Calculated properties

1. amorphous SiO2 with 4.1 OH per nm², reaction [C2H2N3]* + HfCl4 → Cl* + [C2H2N3]HfCl3 at a full inhibitor layer of 1,2,4-triazole (bound by triazole + OH* → C2H2N3* + H2O; 3.4 per nm²), 1.45 nm² cell, gas at 10 Pa: transition-state theory on HSE06-D3(BJ)//r²SCAN+rVV10 (remark: not checked against measurements; an unconfirmed saddle; one patch of a glass that a learned potential made; the slab has a lower form; with estimated vibrations) Arrhenius activation energy referenced to the adsorbed state at 250 °C 1.84 eV, log10 of the first-order rate constant for reaction of the adsorbed species, in s⁻¹, at 250 °C -4.6, log10 of the rate constant of the reverse reaction in s⁻¹ at 250 °C 2.8, log10 of the reactive sticking probability at 250 °C -7.6